Relaxed structures from a DFT study of these cases:
- an N dangling bond (backed by three Ga) with O in place of the N near the interface of SiO2 on the polar faces of GaN
- an N dangling bond (backed by three Ga) near the interface of SiO2 on the polar faces of GaN

They can include metastable forms and reference structures, such as a clean host or a free molecule. Learned potentials proposed many of the starting structures, and made any amorphous part.

A periodic cell (Ga79H5N74O74Si33), relaxed in r2SCAN:
265
Lattice="11.4786 0 0 -0.4415 11.4701 0 0.483 -0.349 25.1699" pbc="T T T"
N 2.3 8.855 0.441
N 8.449 7.205 0.51
N 4.584 11.135 0.608
N 9.375 4.188 0.701
N 6.224 4.883 0.741
N 3.227 5.719 0.701
N 0.115 6.485 0.713
N 5.403 8.025 0.69
N 1.016 3.464 0.839
N 10.702 9.569 0.821
N 7.71 10.364 0.837
N 1.867 0.471 0.868
N 10.297 1.198 0.9
N 7.172 1.93 0.885
O 4.097 2.728 1.11
Ga 4.064 9.361 1.224
Ga 3.704 0.901 1.321
Ga 8.001 5.435 1.264
Ga 1.88 7.063 1.259
Ga 10.247 7.739 1.253
Ga 7.193 8.556 1.324
Ga 1.02 10.092 1.324
Ga 6.75 0.118 1.391
Ga 8.958 2.438 1.432
Ga 2.757 4.001 1.428
Ga 11.121 4.743 1.356
Ga 4.988 6.215 1.372
Ga 0.541 1.711 1.51
Ga 5.867 3.191 1.507
Ga 9.444 10.895 1.488
N 1.891 7.05 3.243
N 10.241 7.779 3.241
N 4.083 9.322 3.221
N 6.743 0.125 3.346
N 3.666 0.889 3.318
N 11.137 4.727 3.314
N 8.048 5.5 3.253
N 4.976 6.262 3.311
N 7.181 8.541 3.277
N 1.01 10.072 3.283
N 0.569 1.684 3.426
N 8.939 2.441 3.384
N 5.862 3.196 3.426
N 2.75 3.988 3.362
N 9.408 10.849 3.413
Ga 3.206 5.775 3.948
Ga 0.111 6.526 3.9
Ga 8.497 7.264 3.935
Ga 5.405 8.055 3.923
Ga 2.339 8.819 3.929
Ga 10.731 9.543 3.947
Ga 1.903 0.381 3.962
Ga 10.274 1.173 4.027
Ga 7.179 1.906 4.009
Ga 4.072 2.682 3.975
Ga 0.989 3.481 3.998
Ga 9.364 4.244 3.959
Ga 6.305 5 3.977
Ga 7.627 10.319 3.972
Ga 4.531 11.086 3.957
N 1.886 0.381 5.917
N 7.165 1.916 5.945
N 4.068 2.694 5.937
N 0.988 3.463 5.929
N 9.362 4.245 5.911
N 6.295 5.003 5.925
N 3.221 5.764 5.893
N 0.119 6.523 5.873
N 8.496 7.277 5.899
N 5.418 8.051 5.895
N 2.342 8.828 5.892
N 10.738 9.557 5.9
N 7.627 10.323 5.927
N 4.537 11.091 5.923
N 10.275 1.163 5.972
Ga 8.929 2.453 6.539
Ga 11.139 4.732 6.53
Ga 1.898 7.038 6.504
Ga 10.262 7.79 6.536
Ga 9.406 10.818 6.549
Ga 6.746 0.128 6.569
Ga 3.643 0.896 6.552
Ga 0.586 1.672 6.565
Ga 5.846 3.216 6.552
Ga 2.744 3.993 6.552
Ga 8.045 5.509 6.591
Ga 4.976 6.272 6.572
Ga 7.18 8.546 6.571
Ga 4.104 9.312 6.572
Ga 1.007 10.081 6.574
N 1.923 7.042 8.432
N 6.757 0.134 8.527
N 3.637 0.899 8.506
N 0.599 1.665 8.523
N 8.914 2.451 8.467
N 5.837 3.225 8.501
N 2.712 4.007 8.495
N 11.134 4.712 8.474
N 4.982 6.27 8.536
N 10.255 7.795 8.491
N 7.19 8.553 8.538
N 4.121 9.312 8.548
N 9.427 10.807 8.499
N 8.026 5.506 8.556
N 1.009 10.088 8.552
Ga 10.261 1.17 9.018
Ga 0.153 6.518 9
Ga 7.156 1.945 9.134
Ga 4.043 2.725 9.066
Ga 9.366 4.217 9.131
Ga 2.329 8.791 9.143
Ga 4.538 11.128 9.128
Ga 1.901 0.393 9.227
Ga 0.97 3.456 9.185
Ga 6.257 4.98 9.24
Ga 3.208 5.769 9.179
Ga 8.505 7.281 9.202
Ga 5.453 8.024 9.21
Ga 10.741 9.539 9.21
Ga 7.667 10.337 9.173
N 10.226 1.181 10.896
N 0.22 6.519 10.865
N 3.981 2.757 10.95
N 7.119 1.953 11.083
N 9.35 4.204 11.07
N 3.221 5.763 11.103
N 2.367 8.796 11.093
N 7.734 10.364 11.123
N 4.529 11.148 11.114
N 0.895 3.428 11.21
N 8.503 7.269 11.181
N 5.479 8.048 11.233
N 1.923 0.404 11.286
N 6.211 4.953 11.254
N 10.787 9.484 11.253
Ga 4.121 9.338 11.487
Ga 11.101 4.841 11.604
Ga 6.794 0.157 11.709
Ga 3.741 1.046 11.742
Ga 0.428 1.571 11.706
Ga 8.915 2.414 11.669
Ga 5.714 3.117 11.73
Ga 10.345 7.592 11.672
Ga 9.533 10.905 11.684
Ga 2.712 3.997 11.797
Ga 8.011 5.447 11.772
Ga 1.888 6.997 11.788
Ga 7.265 8.617 11.898
Ga 1.092 10.033 11.922
Ga 4.908 6.263 11.962
O 10.629 6.042 13.055
O 10.958 0.327 13.19
O 4.881 2.049 13.211
H 2.723 3.941 13.322
H 1.675 6.936 13.298
O 8.936 1.993 13.434
O 6.642 -0.158 13.452
O 8.18 5.309 13.563
O 7.395 8.941 13.693
O 1.487 9.784 13.667
O 4.803 6.361 13.789
Si 9.603 5.582 14.243
Si 9.823 0.931 14.258
Si 7.069 10.363 14.415
Si 4.966 2.434 14.814
O 8.498 11.124 14.755
O 6.068 3.645 14.868
O 3.187 8.09 14.896
O 10.14 4.251 14.962
Si 2.4 9.503 14.95
O 3.551 10.66 14.985
Si 3.942 6.676 15.122
O 3.517 2.924 15.337
O 2.821 5.497 15.34
O 9.63 6.835 15.271
O 10.586 1.685 15.468
O 0.986 3.512 15.682
O 6.104 10.253 15.729
O 5.443 1.216 15.751
Si 10.898 3.211 15.934
Si 2.497 4.029 15.941
O 7.382 5.846 16.032
Si 4.743 11.099 16
Si 6.787 4.319 16.161
O 1.546 9.553 16.309
Si 8.53 6.952 16.437
O 4.8 6.794 16.535
O 7.911 3.296 16.703
O 8.197 8.53 16.655
O 10.513 9.879 16.862
O 5.63 4.447 17.296
O 10.359 3.36 17.472
O 2.626 4.1 17.529
Si 0.505 9.591 17.516
Si 9.032 9.656 17.491
O 4.235 10.841 17.514
O 8.123 10.981 17.685
Si 5.279 5.939 17.852
O 9.129 6.478 17.864
Si 8.828 3.209 18.047
O 0.523 8.164 18.307
O 0.931 10.793 18.537
O 6.611 6.437 18.682
O 8.589 1.827 18.83
Si 2.759 4.861 18.93
O 4.07 5.822 18.912
Si 8.028 0.323 18.999
O 9.382 9.196 19.013
Si 4.894 -0.166 19.053
O 8.363 4.37 19.088
Si 8.145 5.979 19.058
O 6.44 0.278 19.161
O 1.468 5.798 19.211
O 4.023 1.17 19.356
Si 1.001 7.299 19.596
O 2.929 3.664 19.982
O 4.054 10.044 20.021
Si 1.212 -0.136 20.067
O 2.28 8.052 20.232
O 1.649 1.408 20.291
Si 3.13 2.108 20.343
O 8.169 11.086 20.345
Si 9.446 10.104 20.363
O 8.609 6.629 20.454
O 10.713 11.096 20.487
O 11.245 7.135 20.658
Si 2.886 9.375 20.943
O 1.703 10.471 21.06
Si 9.78 7.366 21.299
O 9.491 8.952 21.482
O 3.898 2.209 21.759
O 5.253 0.067 22.407
O 3.254 8.91 22.462
O 9.665 6.751 22.821
Si 4.802 1.529 22.902
O 5.729 8.968 23.412
O 4.93 4.491 23.452
O 11.066 4.593 23.546
O 2.326 5.055 23.544
O 1.117 7.668 23.518
O 6.09 2.247 23.579
O 9.775 2.236 23.61
O 8.364 4.436 23.65
O 1.118 1.186 23.724
O 6.967 6.568 23.652
O 7.783 -0.252 23.783
O 4.271 6.916 23.812
O 8.325 8.63 23.83
Si 2.303 8.707 23.778
Ga 5.592 10.709 23.785
O 9.908 10.654 23.82
Ga 0.763 5.91 23.919
Si 8.526 7.041 23.936
O 1.696 10.224 23.873
Si 9.79 3.774 24.045
Ga 6.594 4.004 23.961
Ga 10.85 0.897 24.093
O 3.696 1.12 24.085
Si 3.782 5.377 24.066
Si 5.732 7.565 24.087
Si 8.44 10.168 24.233
Si 2.317 0.303 24.28
H 7.622 1.548 25.028
H 1.503 3.057 24.985
H 11.133 9.337 24.974

A periodic cell (Ga79H5N74O74Si33, charge +2), relaxed in r2SCAN:
265
Lattice="11.4786 0 0 -0.4415 11.4701 0 0.483 -0.349 25.1699" pbc="T T T"
N 2.301 8.846 0.438
N 8.45 7.197 0.512
N 4.586 11.126 0.608
N 9.377 4.18 0.706
N 6.227 4.879 0.742
N 3.23 5.711 0.702
N 0.117 6.477 0.71
N 5.403 8.016 0.687
N 1.018 3.456 0.842
N 10.702 9.559 0.824
N 7.711 10.355 0.842
N 1.869 0.463 0.868
N 10.3 1.188 0.903
N 7.174 1.923 0.887
O 4.095 2.718 1.101
Ga 10.248 7.728 1.246
Ga 4.064 9.351 1.217
Ga 3.704 0.89 1.315
Ga 8.006 5.429 1.263
Ga 1.879 7.055 1.251
Ga 7.194 8.547 1.318
Ga 1.021 10.083 1.318
Ga 6.753 0.11 1.388
Ga 8.962 2.429 1.429
Ga 2.757 3.993 1.425
Ga 11.123 4.735 1.35
Ga 4.989 6.212 1.37
Ga 0.543 1.702 1.505
Ga 5.865 3.183 1.496
Ga 9.446 10.886 1.485
N 1.893 7.041 3.244
N 10.243 7.77 3.244
N 4.084 9.313 3.221
N 6.744 0.117 3.347
N 3.668 0.881 3.318
N 11.139 4.719 3.317
N 8.049 5.491 3.257
N 4.978 6.253 3.314
N 7.182 8.532 3.279
N 1.012 10.062 3.284
N 0.571 1.676 3.427
N 8.941 2.433 3.387
N 5.863 3.188 3.422
N 2.753 3.979 3.365
N 9.41 10.84 3.415
Ga 3.208 5.767 3.945
Ga 0.114 6.517 3.896
Ga 8.5 7.256 3.933
Ga 5.407 8.047 3.921
Ga 2.341 8.809 3.926
Ga 10.734 9.533 3.944
Ga 1.905 0.37 3.958
Ga 10.277 1.163 4.023
Ga 7.181 1.897 4.004
Ga 4.075 2.671 3.971
Ga 0.992 3.471 3.995
Ga 9.368 4.234 3.957
Ga 6.307 4.989 3.974
Ga 7.629 10.309 3.969
Ga 4.533 11.076 3.954
N 1.885 0.376 5.918
N 7.164 1.91 5.944
N 4.068 2.688 5.939
N 0.989 3.459 5.933
N 9.364 4.24 5.915
N 6.295 4.997 5.927
N 3.22 5.758 5.899
N 0.12 6.518 5.879
N 8.497 7.271 5.902
N 5.417 8.045 5.898
N 2.341 8.822 5.896
N 10.738 9.552 5.903
N 7.626 10.317 5.927
N 4.536 11.085 5.922
N 10.276 1.157 5.973
Ga 8.928 2.448 6.538
Ga 11.14 4.729 6.531
Ga 1.897 7.035 6.504
Ga 10.261 7.787 6.537
Ga 9.403 10.814 6.549
Ga 6.745 0.123 6.569
Ga 3.642 0.89 6.552
Ga 0.585 1.667 6.566
Ga 5.846 3.21 6.551
Ga 2.746 3.987 6.552
Ga 8.044 5.505 6.592
Ga 4.976 6.269 6.572
Ga 7.178 8.543 6.573
Ga 4.103 9.309 6.573
Ga 1.005 10.078 6.577
N 1.922 7.038 8.441
N 6.756 0.128 8.527
N 3.634 0.893 8.507
N 0.598 1.661 8.525
N 8.911 2.446 8.467
N 5.834 3.218 8.501
N 2.709 4.002 8.504
N 11.134 4.708 8.481
N 4.98 6.264 8.542
N 10.255 7.79 8.497
N 7.189 8.548 8.54
N 4.12 9.306 8.55
N 9.426 10.8 8.499
N 8.024 5.501 8.558
N 1.008 10.084 8.558
Ga 10.261 1.162 9.023
Ga 0.151 6.512 9.003
Ga 7.156 1.936 9.137
Ga 4.047 2.712 9.068
Ga 9.364 4.209 9.136
Ga 2.331 8.792 9.148
Ga 4.538 11.122 9.135
Ga 1.901 0.39 9.24
Ga 0.967 3.444 9.195
Ga 6.258 4.97 9.245
Ga 3.209 5.761 9.175
Ga 8.504 7.275 9.208
Ga 5.453 8.02 9.218
Ga 10.74 9.536 9.22
Ga 7.667 10.331 9.178
N 10.22 1.181 10.897
N 0.218 6.522 10.872
N 3.973 2.759 10.953
N 7.114 1.95 11.083
N 9.351 4.201 11.072
N 3.217 5.764 11.115
N 2.369 8.799 11.101
N 7.731 10.359 11.125
N 4.525 11.149 11.115
N 0.886 3.426 11.227
N 8.502 7.266 11.181
N 5.476 8.047 11.235
N 1.919 0.407 11.292
N 6.209 4.947 11.252
N 10.782 9.483 11.257
Ga 4.125 9.343 11.51
Ga 11.092 4.844 11.624
Ga 6.789 0.157 11.719
Ga 0.413 1.56 11.736
Ga 8.908 2.411 11.679
Ga 5.712 3.114 11.745
Ga 10.336 7.597 11.694
Ga 9.523 10.906 11.696
Ga 3.74 1.044 11.763
Ga 2.709 3.992 11.787
Ga 8.006 5.448 11.778
Ga 1.886 7.01 11.771
Ga 7.26 8.614 11.908
Ga 1.082 10.04 11.935
Ga 4.92 6.267 11.972
O 10.629 6.056 13.059
O 10.961 0.339 13.187
O 4.88 2.035 13.203
H 2.719 3.954 13.321
H 1.662 6.932 13.293
O 8.92 1.977 13.433
O 6.188 11.278 13.449
O 8.186 5.301 13.559
O 7.39 8.922 13.697
O 1.467 9.772 13.67
O 4.814 6.35 13.787
Si 9.815 0.926 14.267
Si 9.603 5.579 14.256
Si 7.066 10.343 14.425
O 8.5 11.105 14.734
Si 4.962 2.423 14.816
O 3.161 8.062 14.846
O 6.062 3.635 14.86
O 10.153 4.238 14.937
Si 2.389 9.487 14.951
O 3.553 10.63 14.973
Si 3.932 6.661 15.111
O 3.504 2.915 15.31
O 2.806 5.476 15.283
O 9.629 6.827 15.278
O 10.573 1.678 15.473
O 5.429 1.197 15.742
O 0.981 3.492 15.681
O 6.101 10.241 15.734
Si 10.891 3.205 15.939
Si 2.488 4.018 15.929
O 7.373 5.844 16.018
Si 4.733 11.08 16.002
Si 6.78 4.315 16.157
O 1.548 9.526 16.311
Si 8.52 6.947 16.442
O 4.768 6.782 16.528
O 8.192 8.526 16.648
O 7.906 3.294 16.694
O 10.513 9.861 16.855
O 5.617 4.446 17.284
O 10.348 3.368 17.468
O 2.638 4.131 17.508
Si 0.5 9.573 17.518
Si 9.032 9.646 17.49
O 4.216 10.823 17.509
O 8.128 10.975 17.675
Si 5.271 5.935 17.852
O 9.119 6.47 17.865
Si 8.817 3.206 18.045
O 0.522 8.149 18.308
O 0.927 10.776 18.536
O 6.604 6.437 18.671
O 8.584 1.82 18.82
Si 2.756 4.866 18.927
O 4.068 5.825 18.918
Si 4.891 -0.176 19.045
Si 8.025 0.316 18.988
O 9.379 9.184 19.011
O 6.435 0.269 19.14
O 8.344 4.363 19.086
Si 8.135 5.972 19.059
O 1.465 5.792 19.22
O 4.017 1.157 19.349
Si 0.993 7.291 19.603
O 2.927 3.652 19.959
O 4.056 10.041 20.028
Si 1.201 -0.145 20.061
O 1.629 1.404 20.269
Si 3.109 2.096 20.317
O 2.268 8.049 20.25
O 8.16 11.08 20.337
Si 9.435 10.094 20.36
O 8.598 6.616 20.459
O 10.707 11.078 20.493
O 11.237 7.13 20.662
Si 2.879 9.377 20.938
O 1.706 10.483 21.064
Si 9.77 7.36 21.294
O 9.469 8.944 21.484
O 3.861 2.19 21.751
O 5.33 0.098 22.387
O 3.255 8.936 22.471
O 9.67 6.746 22.825
Si 4.78 1.532 22.881
O 4.935 4.481 23.446
O 5.717 8.961 23.412
O 11.077 4.566 23.548
O 1.127 7.644 23.509
O 9.755 2.218 23.63
O 6.049 2.278 23.573
O 8.378 4.438 23.648
O 2.326 5.025 23.553
O 1.118 1.189 23.735
O 6.966 6.548 23.655
O 7.781 -0.255 23.797
O 4.277 6.895 23.799
O 8.304 8.618 23.839
Si 2.293 8.701 23.771
O 9.909 10.639 23.829
Ga 5.594 10.698 23.792
Ga 0.762 5.893 23.904
Si 8.529 7.031 23.932
O 1.653 10.203 23.885
Si 9.796 3.76 24.046
Ga 6.614 4.045 23.956
Ga 10.849 0.884 24.084
O 3.707 1.054 24.06
Si 3.777 5.364 24.068
Si 5.733 7.554 24.081
Si 8.44 10.156 24.233
Si 2.303 0.281 24.276
H 7.642 1.536 25.03
H 1.503 3.05 24.987
H 11.132 9.329 24.977

A periodic cell (Ga79H5N74O74Si33, charge +1, net moment 1 μB), relaxed in r2SCAN:
265
Lattice="11.4786 0 0 -0.4415 11.4701 0 0.483 -0.349 25.1699" pbc="T T T"
N 2.3 8.856 0.441
N 8.449 7.209 0.513
N 4.585 11.138 0.613
N 9.376 4.191 0.704
N 6.226 4.889 0.743
N 3.23 5.72 0.704
N 0.116 6.486 0.713
N 5.402 8.027 0.691
N 1.017 3.466 0.844
N 10.702 9.571 0.826
N 7.71 10.367 0.842
N 1.87 0.473 0.869
N 10.298 1.199 0.904
N 7.172 1.934 0.889
O 4.095 2.727 1.095
Ga 4.063 9.362 1.228
Ga 3.703 0.901 1.33
Ga 8.006 5.44 1.271
Ga 1.878 7.065 1.26
Ga 10.248 7.741 1.254
Ga 7.193 8.559 1.328
Ga 1.02 10.093 1.327
Ga 6.753 0.122 1.398
Ga 8.961 2.441 1.437
Ga 2.757 4.001 1.433
Ga 11.122 4.745 1.359
Ga 4.989 6.221 1.377
Ga 0.542 1.712 1.513
Ga 5.864 3.194 1.505
Ga 9.445 10.897 1.493
N 1.892 7.052 3.246
N 10.243 7.781 3.245
N 4.083 9.325 3.225
N 3.668 0.893 3.323
N 11.139 4.729 3.319
N 8.049 5.502 3.258
N 4.977 6.264 3.316
N 7.182 8.544 3.281
N 1.012 10.074 3.287
N 6.744 0.128 3.351
N 0.57 1.686 3.429
N 8.941 2.444 3.389
N 5.861 3.199 3.424
N 2.753 3.989 3.367
N 9.409 10.852 3.418
Ga 3.207 5.778 3.95
Ga 0.112 6.529 3.901
Ga 8.498 7.267 3.937
Ga 5.407 8.058 3.926
Ga 2.34 8.821 3.932
Ga 10.732 9.546 3.949
Ga 1.904 0.383 3.965
Ga 10.275 1.175 4.029
Ga 7.18 1.909 4.01
Ga 4.074 2.684 3.98
Ga 0.99 3.482 4
Ga 9.366 4.246 3.962
Ga 6.306 5.001 3.98
Ga 7.628 10.321 3.975
Ga 4.533 11.088 3.961
N 1.888 0.384 5.921
N 7.166 1.918 5.947
N 4.071 2.696 5.943
N 0.991 3.466 5.935
N 9.365 4.247 5.917
N 6.297 5.004 5.93
N 3.222 5.766 5.901
N 0.121 6.525 5.88
N 8.498 7.279 5.903
N 5.419 8.052 5.901
N 2.343 8.83 5.898
N 10.74 9.559 5.904
N 7.628 10.325 5.931
N 4.538 11.093 5.926
N 10.277 1.165 5.976
Ga 8.931 2.454 6.542
Ga 11.141 4.734 6.531
Ga 1.898 7.041 6.503
Ga 10.262 7.794 6.536
Ga 6.749 0.131 6.571
Ga 3.645 0.897 6.554
Ga 0.587 1.673 6.568
Ga 5.849 3.217 6.555
Ga 2.748 3.993 6.552
Ga 8.047 5.511 6.593
Ga 4.978 6.275 6.573
Ga 7.182 8.549 6.574
Ga 4.107 9.315 6.574
Ga 1.008 10.085 6.575
Ga 9.406 10.821 6.551
N 1.924 7.045 8.443
N 6.76 0.136 8.53
N 3.638 0.9 8.51
N 0.601 1.667 8.528
N 8.916 2.452 8.47
N 5.839 3.225 8.505
N 2.714 4.008 8.504
N 11.137 4.715 8.483
N 4.983 6.27 8.546
N 10.257 7.797 8.496
N 7.192 8.555 8.541
N 9.429 10.809 8.502
N 8.028 5.507 8.56
N 4.124 9.314 8.553
N 1.011 10.092 8.557
Ga 10.262 1.171 9.022
Ga 0.149 6.521 8.994
Ga 7.16 1.944 9.137
Ga 4.049 2.722 9.065
Ga 9.365 4.217 9.134
Ga 2.332 8.802 9.139
Ga 4.542 11.132 9.132
Ga 1.903 0.398 9.234
Ga 0.97 3.454 9.188
Ga 6.262 4.978 9.243
Ga 3.209 5.769 9.167
Ga 8.505 7.282 9.204
Ga 5.457 8.027 9.214
Ga 10.741 9.544 9.212
Ga 7.668 10.339 9.176
N 10.229 1.183 10.899
N 0.224 6.524 10.87
N 3.986 2.757 10.952
N 7.123 1.953 11.087
N 9.357 4.205 11.074
N 3.226 5.762 11.117
N 2.372 8.805 11.097
N 7.736 10.364 11.126
N 4.532 11.151 11.116
N 0.899 3.429 11.223
N 8.507 7.269 11.183
N 5.482 8.049 11.236
N 1.927 0.409 11.293
N 6.216 4.951 11.256
N 10.788 9.487 11.255
Ga 4.132 9.344 11.497
Ga 11.102 4.839 11.614
Ga 6.798 0.159 11.716
Ga 0.425 1.566 11.723
Ga 8.918 2.414 11.675
Ga 5.721 3.116 11.736
Ga 1.894 7.013 11.737
Ga 10.341 7.602 11.679
Ga 9.531 10.908 11.689
Ga 3.748 1.045 11.753
Ga 2.719 3.986 11.784
Ga 8.016 5.448 11.774
Ga 7.269 8.618 11.902
Ga 1.087 10.044 11.927
Ga 4.93 6.266 11.967
O 10.652 6.052 13.062
O 10.963 0.333 13.192
O 4.881 2.041 13.208
H 2.745 3.942 13.317
H 1.692 6.934 13.274
O 8.931 1.985 13.436
O 6.635 -0.175 13.453
O 8.197 5.308 13.56
O 7.394 8.928 13.696
O 1.465 9.767 13.668
O 4.818 6.351 13.788
Si 9.616 5.581 14.248
Si 9.82 0.927 14.263
Si 7.069 10.351 14.418
O 8.5 11.112 14.744
Si 4.966 2.425 14.814
O 3.157 8.059 14.848
O 6.066 3.636 14.865
O 10.157 4.245 14.949
Si 2.389 9.486 14.945
O 3.553 10.628 14.974
Si 3.935 6.66 15.107
O 3.513 2.917 15.326
O 2.805 5.479 15.283
O 9.637 6.829 15.277
O 10.575 1.677 15.477
O 5.431 1.199 15.745
O 0.986 3.487 15.685
O 6.103 10.242 15.731
Si 10.895 3.203 15.939
Si 2.492 4.021 15.928
O 7.374 5.85 16.021
Si 4.737 11.081 15.996
Si 6.784 4.321 16.156
O 1.55 9.526 16.31
Si 8.526 6.95 16.435
O 4.768 6.784 16.528
O 8.196 8.53 16.646
O 7.911 3.302 16.696
O 10.515 9.869 16.856
O 5.624 4.45 17.288
O 10.354 3.366 17.472
O 2.635 4.141 17.509
Si 0.504 9.577 17.515
Si 9.033 9.652 17.486
O 4.221 10.823 17.507
O 8.129 10.981 17.675
Si 5.273 5.94 17.849
O 9.123 6.475 17.862
Si 8.822 3.212 18.046
O 0.521 8.154 18.31
O 0.933 10.78 18.532
O 6.607 6.443 18.671
O 8.581 1.827 18.822
Si 2.76 4.873 18.927
O 4.073 5.83 18.919
Si 4.891 -0.173 19.042
Si 8.025 0.321 18.987
O 9.377 9.19 19.008
O 6.436 0.272 19.141
O 8.351 4.37 19.087
Si 8.139 5.979 19.056
O 1.468 5.799 19.224
O 4.017 1.163 19.34
Si 0.995 7.298 19.606
O 2.931 3.658 19.958
O 4.053 10.049 20.029
Si 1.204 -0.139 20.056
O 2.269 8.058 20.249
O 1.632 1.41 20.261
Si 3.113 2.102 20.313
O 8.161 11.086 20.335
Si 9.437 10.1 20.357
O 8.601 6.626 20.455
O 10.708 11.087 20.481
O 11.237 7.136 20.663
Si 2.879 9.384 20.945
O 1.705 10.49 21.062
Si 9.771 7.367 21.298
O 9.475 8.952 21.48
O 3.868 2.192 21.743
O 5.333 0.102 22.391
O 3.253 8.942 22.474
O 9.664 6.756 22.825
Si 4.78 1.534 22.881
O 4.934 4.489 23.448
O 5.717 8.972 23.415
O 11.072 4.585 23.544
O 1.127 7.654 23.509
O 9.765 2.232 23.622
O 6.049 2.286 23.566
O 8.375 4.441 23.643
O 2.327 5.038 23.551
O 1.118 1.196 23.732
O 6.967 6.564 23.658
O 7.781 -0.243 23.795
O 4.279 6.904 23.801
O 8.309 8.634 23.834
Si 2.293 8.71 23.78
Ga 5.594 10.708 23.805
O 9.907 10.654 23.824
Ga 0.764 5.903 23.916
Si 8.528 7.048 23.939
O 1.655 10.214 23.883
Si 9.796 3.772 24.048
Ga 6.612 4.053 23.965
Ga 10.849 0.897 24.095
O 3.703 1.066 24.055
Si 3.778 5.373 24.074
Si 5.732 7.567 24.089
Si 8.44 10.171 24.238
Si 2.303 0.291 24.281
H 7.64 1.546 25.033
H 1.502 3.059 24.99
H 11.132 9.342 24.979
